{"compound": "ZrHfO4", "space_group": "Pc", "system": "N_O-N_O pair, polar orthorhombic phase, Hf and Zr in alternate (001) planes, charge +3, spin 1/2, on the O site with 2 Hf and 1 Zr at a mean 2.11 Å and the O site with 2 Hf and 2 Zr at a mean 2.19 Å, about C1 symmetry, nucleus: Zr with 5 O at 1.97 to 2.20 Å and 2 N at 2.26 to 2.42 Å, 2.42 Å from the atom with the most spin", "method": "DD-PBE0 on HSE06 geometries", "remark": "the isotropic part is numerically unsure by about 3 MHz; the isotropic part lacks core polarization", "isotropic ⁹¹Zr hyperfine coupling a [MHz]": 18.4}
{"compound": "a-Ga-Zn-O (cation ratio Ga:Zn = 1:5)", "system": "Ga atom (bonded to 4 O; 3.85 Å from the defect) at interstitial H (charge +1; as a hydroxyl; nearest metals Zn at 2.4 Å, Zn at 2.4 Å, Zn at 2.5 Å, Zn at 2.5 Å and Zn at 2.7 Å)", "method": "DFT-r2SCAN", "remark": "such values missed their lab check; a learned potential made the glass; the sign means little, as η is near 1", "quadrupole coupling C_Q of ⁷¹Ga [MHz]": 12.3, "field-gradient asymmetry η": 1}
{"compound": "reconstructed F-terminated amorphous SiO2", "system": "one impact of a neutral 50 eV Ar atom, incident along the normal, aimed at a point 0.1 Å from the highest Si atom, on a line that passes 0.89 Å from F 0.8 Å above the top and 0.10 Å from Si 0.4 Å below the top, slab at 0 K, at the moment of the greatest force on the projectile", "method": "r2SCAN molecular dynamics", "remark": "one trajectory, not a mean; a learned potential made the glass", "force on the projectile [eV/Å]": 42.6, "distance from the projectile to the nearest Si atom [Å]": 1.54, "depth of the projectile (below the host's highest atom, negative above it) [Å]": -0.89, "kinetic energy of the projectile [eV]": 11.44}
{"compound": "gas-phase electron-impact dissociative ionization e + PCl2(NiPr2) → PCl2⁺ + NiPr2 + 2e", "method": "PBE0-D3(BJ)//ωB97X-D3(BJ)", "remark": "not checked against measurements", "thermochemical threshold energy at 0 K [eV]": 11.65}
{"compound": "amorphous ZrF4", "system": "reaction ZrBr3* + F* → Zr vacancy + ZrFBr3(g) at a top Zr atom (originally bonded to 6 F), 1.39 nm² cell", "method": "r2SCAN+rVV10", "remark": "not checked against measurements; a state may be metastable; one site of one small amorphous model", "desorption energy of the etch product [eV]": 1.75}
{"compound": "ZnGaInO4", "space_group": "P2/m", "system": "Rh_Ga, Ga and Zn ordered in rows, charge 0, spin 1, about Cs symmetry", "method": "DFT-HSE06", "net spin on all the Ga atoms [electrons]": 0.01, "net spin on all the In atoms [electrons]": 0.00, "net spin on all the O atoms [electrons]": 0.48, "net spin on all the Rh atoms [electrons]": 1.48, "net spin on all the Zn atoms [electrons]": 0.03}
{"compound": "S_Ir at the IrAl(110)/α-quartz SiO2(0001) coincidence interface with O-terminated SiO2", "system": "one solute atom per 1.27 nm², matched at 10:6 surface cells, rotated by 0°, SiO2 strained by 1.4% and -0.6%", "method": "DFT-r2SCAN", "remark": "this method missed its lab check; an idealized interface, with no sites tried inside the SiO2; the partner has distorted; the host has moments that may be an artifact; the fracture surfaces are metastable; the conductor would break within itself first; the bare oxygen-rich face may have a lower form", "Rice-Wang change in the work of separation per solute atom (negative if embrittling) (solute on the IrAl fracture surface) [eV]": -1.83, "change in the work of separation per area (solute on the IrAl fracture surface) [J/m²]": -0.23}
{"compound": "(10-10) face of beta-Si3N4 carrying 4.5 NH2 and 4.5 NH groups per square nanometer", "system": "etch step (*N)SiF3 + HF(g) + NH3(g) → *NH + NH3(g) + SiF4(g) (HF breaking the last Si-N back bond, with NH3 as the proton's relay; once the site has reacted with 2 HF; the site also has a dative bond to *NH2), 1.32 nm² cell", "method": "HSE06-D3(BJ)//r2SCAN+rVV10 with a ωB97M-V cluster correction", "remark": "r2SCAN+rVV10 missed its lab check on barriers", "activation barrier (from an intermediate) [eV]": 1.05, "transition-state energy (relative to the separated reactants) [eV]": -0.37, "reverse barrier (from an intermediate) [eV]": 1.54, "overall barrier (largest rise from any state to a later one, desorption included) [eV]": 1.59}
{"compound": "unmodified nickel (111)", "system": "ordered monolayer of the amine C6H7N (R-NH2 → RNH2*, R = phenyl), 4.81 molecules per nm², 2 per cell", "method": "rev-vdW-DF2", "mean number of bonds to the surface [per molecule]": 1, "mean bond length from the molecule's N to the surface's Ni [Å]": 2.09}
{"compound": "dissociation of adsorbed CH3C into CH2C* and H* on Al-terminated ZrAl3(110) (D0₂₃ structure)", "method": "harmonic transition-state theory on RPBE//rev-vdW-DF2", "log10 of the forward rate constant in s⁻¹ (200 °C)": 5.3, "log10 of the forward rate constant in s⁻¹ (300 °C)": 6.5, "log10 of the forward rate constant in s⁻¹ (400 °C)": 7.4, "log10 of the backward rate constant in s⁻¹ (300 °C, per site at unit coverages)": 7.5}
{"compound": "AlN", "system": "Mg_Al-Be_Al pair, in its lowest form at each charge", "method": "DFT-HSE06", "remark": "the pair may not be bound; its two charges lie on unlike sites or axes; not checked against measurements", "transition level above valence band (-1/-2) [eV]": 1.65, "pressure coefficient of the transition level's height above the valence band (-1/-2) [meV/GPa]": 4, "pressure coefficient of the transition level's depth below the conduction band (-1/-2) [meV/GPa]": 40}
{"compound": "aqueous cleavage of the Ti-N bond of Ti(OH)3-NHTi(OH)3 (a cluster model of the oxidised surface of a nitride of Ti) by water (helped by NH3)", "system": "3 further explicit waters, etchant at 1 mol/L, hydrolysis", "method": "ωB97M-V/C-PCM//B3LYP-D4", "remark": "this method missed its lab check; the metal has fewer neighbors than in many solids, so may react far more easily than its film; the metal may hold too few waters; ωB97M-V's barriers on metals are below measured ones; forms with a further bridge, which can be much lower, were left out", "Gibbs energy barrier at 25 °C (largest rise from the reactants or any minimum reached first) [kJ/mol]": 6.4, "log10 of the Eyring rate per bond in s⁻¹ (25 °C, 1 mol/L of etchant)": 11.7}